DFT results

| formula | system | method | remark | E_f + Em (lowest formation energy, long-range migration barrier), q = +1 [eV] |
|---|---|---|---|---|
| interstitial H in amorphous In-Ga-Zn-O with an In:Ga:Zn atomic ratio of 5:1:3 | 168-atom sample no. 1, Fermi level at the conduction band minimum, against ½H2 | HSE06 (relaxed in HSE06) | a learned potential made the glass; the activation energy is too high, to judge by measurements | -0.12 |
| interstitial H in amorphous In-Ga-Zn-O with an In:Ga:Zn atomic ratio of 2:2:1 | 168-atom sample no. 2, Fermi level at the conduction band minimum, against ½H2 | DFT (r2SCAN) | a learned potential made the glass; the activation energy is too high, to judge by measurements | -0.09 |
| interstitial H in amorphous In-W oxide (In:W = 14:1) | 156-atom sample no. 6, Fermi level at the conduction band minimum, against ½H2 | DD-PBE0 | a learned potential made the glass; the activation energy is too high, to judge by measurements on In-Ga-Zn oxides | 0.21 |
| H_i defect in amorphous In-Ga-Sn-Zn oxide (In:Ga:Sn:Zn = 2:1:1:2) | 145-atom sample no. 6, Fermi level at the conduction band minimum, against ½H2 | DFT (r2SCAN) | a learned potential made the glass; the activation energy is too high, to judge by measurements on In-Ga-Zn oxides | -0.11 |
| interstitial H in non-crystalline In-Si oxide of metal ratio In:Si = 5:1 | 155-atom sample no. 5, Fermi level at the conduction band minimum, against ½H2 | HISS | a learned potential made the glass; the activation energy is too high, to judge by measurements on In-Ga-Zn oxides | 0.55 |
| interstitial H in amorphous In-Ga-Zn oxide (In:Ga:Zn = 1:1:2) | 162-atom sample no. 3, Fermi level at the conduction band minimum, against ½H2 | DFT (r2SCAN) | a learned potential made the glass; the activation energy is too high, to judge by measurements | -0.15 |
| interstitial H in non-crystalline In-Si oxide of metal ratio In:Si = 14:1 | 152-atom sample no. 4, Fermi level at the conduction band minimum, against ½H2 | HSE06 (relaxed in HSE06) | a learned potential made the glass; the activation energy is too high, to judge by measurements on In-Ga-Zn oxides | -0.22 |
| interstitial H in amorphous In-Ga-Mg oxide (In:Ga:Mg = 1:1:1) | 154-atom sample no. 2, Fermi level at the conduction band minimum, against ½H2 | hybrid DFT (HSE06) | a learned potential made the glass; the activation energy is too high, to judge by measurements on In-Ga-Zn oxides | 0.61 |
| interstitial H in non-crystalline Sn-Zn oxide of metal ratio Sn:Zn = 1:2 | mean over samples, Fermi level at the conduction band minimum, against ½H2 | HISS | a learned potential made the glass; the activation energy is too high, to judge by measurements on In-Ga-Zn oxides | 0.59 |
| interstitial H in amorphous In-Ga-Zn-O with an In:Ga:Zn atomic ratio of 1:1:4 | mean over samples, Fermi level at the conduction band minimum, against ½H2 | hybrid DFT (HSE06) | a learned potential made the glass; the activation energy is too high, to judge by measurements | 0.23 |